Calculated properties

r2SCAN run on α-quartz silica (#154), fluorine on the oxygen site adjacent to an oxygen vacancy defect (F(O)–Vac(O)), charge-state-specific ground-state geometry (remark: its two charges lie on unlike sites or axes; not checked against measurements) finished: acceptor ionization energy (0/-1) = 4.57 eV, d(E_T − E_V)/dp, 0/-1 level = -69 meV/GPa, d[E_C − ε(0/-1)]/dP = 162 meV/GPa
optB88-vdW//rev-vdW-DF2 run on CH₂NH* dissociation to CH₂N* and H* on C54-phase TiSi₂(131) with mixed Si/Ti termination (indexed with a < b < c) (remark: not checked against measurements) finished: energy change of the surface reaction, each species adsorbed on its own = -0.26 eV
LDA on r2SCAN+rVV10 geometries run on free-standing (111) slab of polar orthorhombic (Pca21) HfO₂ with 5 cation layers, bulk polarization along c, 1×2 supercell, F⁻ bound to the positive termination and F in place of O on the negative one, 3 of each per 90 Å² cell (remark: not checked against measurements; includes the effect of the field from its faces' net charge) finished: surface excess energy per unit area, averaged over the top and bottom surfaces and referenced to the crystal and free HF and H₂O at 0 K = 0.834 J/m2, E_rel w.r.t. bulk monoclinic P21/c, HF(g) and H₂O(g) at 0 K = 282.4 meV per cation, reaction energy ΔE_r of the bare film with HF, releasing H₂O, per pair of charges placed on the faces (negative if exothermic) = -3.120 eV
r2SCAN ΔSCF on r2SCAN+rVV10 geometries run on adsorbate-free Rh(111), O atom (bonded to H and O, and to Rh of the surface) of intact adsorbed H2O2, adsorbed at an areal density of 1.01/nm² (remark: not checked against measurements; at best metastable, as a reacted form is lower) finished: O 1s XPS chemical shift with respect to O bonded to H and O in H₂O₂ gas, with the work function of the surface before adsorption added = -2.64 eV, initial-state part of the O 1s shift (relative to O bonded to H and O in gaseous H2O2, after adding the adsorbate-free surface's work function) = 1.85 eV, final-state (screening) part of the O 1s shift (relative to O bonded to H and O in gaseous H2O2, after adding the adsorbate-free surface's work function) = -4.49 eV
PBEsol run on (2×1)-reconstructed Ge(100) surface with each dimer capped by one OH and one H and all OH on the same side of the row, band of the C-C stretch of CH3 bonded to C (mixed with the N-C stretch of CH3 bonded to N; the higher in wavenumber of 2 such; one mode per cell) at the reacting site after the step O-H* + Hf(NEtMe)4 → O-Hf(NEtMe)3* + HNEtMe, slab model with a cell area of 1.3 nm² (remark: not checked against measurements; the product may have lower forms) finished: infrared intensity per cell for polarization perpendicular to the surface = 0.7 km/mol
r2SCAN + Boltzmann transport with a constant mean free path run on TiFe (#221), r2SCAN-relaxed structure (remark: this method missed its lab check; the bands' parts of the mean Hall coefficient nearly cancel, so unequal scattering could change even its sign) finished: single-band carrier concentration at 295 K from the absolute value of the mean R_H = 1.88 ×10²² cm⁻³, Hall mobility per nm of mean free path at 295 K = 1.53 cm² V⁻¹ s⁻¹
HSE06 + Boltzmann transport with a constant mean free path run on SrCu₂As₂ (#139), r2SCAN-relaxed structure (remark: the same calculation in r2SCAN missed its lab check) finished: single-band carrier concentration at 295 K from the absolute value of the mean R_H = 1.13 ×10²² cm⁻³, Hall mobility per nm of mean free path at 295 K = 2.31 cm² V⁻¹ s⁻¹
rev-vdW-DF2 run on bare Cu(111) substrate, ordered monolayer of the phosphonic acid C8H19O3P (R-PO(OH)2 → RPO3H* + ½ H2, R = octyl), 4.55 molecules/nm², 1 per cell finished: no. of gauche bonds in tails = 0 per cell, ⟨N_bonds⟩ (molecule–surface) = 3 per molecule, bond length ⟨r(O_mol–Cu_surf)⟩ = 2.19 Å
HSE06 on r2SCAN geometries run on GaN (hexagonal, P63mc) with 2.78% Be occupancy on the Ga site (1.2×10²¹ cm⁻³), periodic neutral impurities, r2SCAN lattice of the undoped host, spin-orbit coupling neglected (remark: not checked against measurements) finished: hole Fermi energy E_v − E_F of the undoped host at equal hole density in the rigid-band approximation = 0.166 eV, g(E_F) of the undoped host in the rigid-band model at equal hole concentration = 1.1e+22 per eV per cm³
HSE06 run on antiperovskite La₃AlN, r2SCAN-relaxed structure (remark: without dispersion, so weakly bound layers or chains may lie too far apart) finished: product of bulk resistivity and electron mean free path, ρ₀λ, for constant mean free path = 24.8 ×10⁻¹⁶ Ω m²
PBEsol + a Boltzmann size-effect model run on ZrSi2-type hafnium disilicide, single-crystalline, specularity parameter p = 0, average over crystal orientations (remark: not checked against measurements; its bulk resistivity comes from a calculation that missed its lab check) finished: 295 K resistivity of a square nanowire, 5 nm × 5 nm cross-section = 73.6 μΩ·cm, 295 K resistivity of a square nanowire, 10 nm × 10 nm cross-section = 46.5 μΩ·cm, 295 K resistivity of a square nanowire, 20 nm × 20 nm cross-section = 32.6 μΩ·cm, 295 K resistivity of a square nanowire, 50 nm × 50 nm cross-section = 24.3 μΩ·cm
ωB97X-D3(BJ) run on the reactant complex of the gas-phase protolysis MoO2Cl2 + (CH3)2NNH2 → MoO2(CH3N(CH3)NH)Cl + HCl, singlet finished: entropy minus the summed entropies of the isolated reactants, all at 1 bar and 298 K = -187.9 J/(mol K), Σq_Hirshfeld (atoms of reactant 1) = -0.25 e
HSE06 run on O vacancy with added 2 H near the interface of Si4O5N2 on Si(001), 0.3 Å deep in a-Si₄O₅N₂, measured from interface 1 (remark: one site in one model; not checked against measurements) finished: binding energy of 2 H relative to free atoms (positive = bound), in charge state 0 before and after = 5.11 eV, binding energy (positive if bound) relative to 2 free H atoms (Fermi level at the VBM of Si) = 5.11 eV, binding energy (positive if bound) relative to 2 free H atoms (Fermi level at mid-gap of Si) = 5.11 eV, binding energy (positive if bound) relative to 2 free H atoms (Fermi level at the CBM of Si) = 5.11 eV
rev-vdW-DF2//r2SCAN+rVV10 run on Si(111), with one H on each top Si atom, etch step (*Si)SiH3 + HF(g) + H2O(g) → *SiH + H2O(g) + SiH3F(g) (HF breaking the last Si-Si back bond, with H2O as the proton's relay), 1.15 nm² cell (remark: not checked against measurements) finished: co-adsorption energy of the two reactant molecules (negative if bound) = -0.66 eV, reaction energy from separated reactants to separated products = -0.83 eV, relative energy of the adsorbed product state (separated reactants = 0) = -1.23 eV, ΔE for desorbing both volatile reaction products = 0.39 eV
HSE06 ΔSCF on r2SCAN geometries run on 4H-SiC (P63mc), F on C's site next to interstitial F, 4H polytype, charge +2, on the C site with 4 Si at 1.89 Å, atom: F with 2 Si at 1.76 to 1.77 Å and 1 F at 2.03 Å, part of the defect (remark: such values missed their lab check, which had only other elements) finished: ΔE_B(F 1s) relative to F_C (q = +1) = 0.72 eV
r2SCAN-D4//ωB97X-D3(BJ) run on vapor-phase HOCO splitting into neutral CO and OH fragments, parent molecule: hydroxyformyl radical (remark: not checked against measurements) finished: BDE(0 K) = 1.42 eV